Simulation summary

| formula | symmetry | case | functional | remark | result |
|---|---|---|---|---|---|
| the gas-phase dissociative ionization e⁻ + n-C5H12 → nBu + CH3⁺ + 2 e⁻ | - | parent molecule: pentane | PBE0-D3(BJ)//ωB97X-D3(BJ) | - | thermochemical threshold energy at 0 K 13.66 eV |
| rhombohedral Bi2Te3 | R-3m | C on Te's site, on the 6c site with 3 Bi + 2 Te neighbours at a mean 3.36 Å | r2SCAN+rVV10 | this charge state isn't settled | local moment on the C atom (charge -1, in its PAW sphere) 0.41 μB |
| amorphous InGaZnO4 quenched at 270 K/ps | - | O atom (bonded to 3 In and 1 Zn; 2.85 Å from the defect) at interstitial H (charge +1; as a hydroxyl; nearest metals In at 2.4 Å, In at 2.6 Å, Zn at 2.8 Å, Zn at 2.8 Å and Ga at 2.8 Å) | HSE06 on r2SCAN geometries | such values missed their lab check; a learned potential made the glass | quadrupole coupling C_Q of ¹⁷O 4.17 MHz |
| gaseous Rh(C2H5)(cod) | - | cod: 1,5-cyclooctadiene | ωB97X-D3(BJ) | - | dipole moment 0.71 D |
| aluminium nitride (AlN) | P6_3mc, no. 186 | ordered alloy with silicon at a site fraction x = 1/8 on the nitrogen sublattice, wurtzite structure, neutral Al8N7Si cell of symmetry P3m1, in shear on (10-10) along [-12-10], other stresses relaxed | r²SCAN | - | volume change (at 1.4% shear strain) 0.0 %; volume change (at 3.5% shear strain) -0.1 %; volume change (at 7% shear strain) -0.2 %; volume change (at 10.5% shear strain) -0.4 %; volume change (at 14% shear strain) -0.8 %; volume change (at 17.5% shear strain) -1.3 % |
| one extra Li atom in carbon-doped silicon oxide (SiCOH) with a 1:3 methyl-to-Si ratio | - | charge +1, mean over cells | DD-PBE0 on r2SCAN geometries | not checked against measurements; the glass is a bond-switching model | barrier to migrate 10 Å from its lowest site 0.81 eV |
| (101)-oriented α-cristobalite SiO2 with a single-silanol surface concentration of 4.9 × 10¹⁴ cm⁻² | - | C atom (in C3H7Cl2Si; bonded to 3 H and C) of the adsorbed product of the step O-H* + Si(nPr)Cl3 → O-Si(nPr)Cl2* + HCl, coverage 0.61 per nm² | HSE06 ΔSCF on r2SCAN+rVV10 geometries | its lab check passed, but had no case like this; the product may have lower forms | core-level C 1s binding energy (from the vacuum level of the adsorbate-free surface, calibrated to one measured line) 290.16 eV |
| Si(001)-(2×1) with SB steps lacking rebonded edge atoms and H passivation away from the reaction site | - | reaction SiHCl3(g) → SiHCl2* + Cl* (dissociative adsorption) at two neighbouring atoms of a step's edge (bare Si and bare Si), 4.73 nm² cell | r2SCAN+rVV10 | - | zero-point correction to the activation barrier (from the adsorbed state) -0.02 eV; zero-point correction to the transition-state energy (relative to the separated reactants) -0.01 eV; zero-point correction to the adsorption energy before reaction 0.01 eV; zero-point correction to the reaction energy (from the separated reactants to the product) 0.03 eV |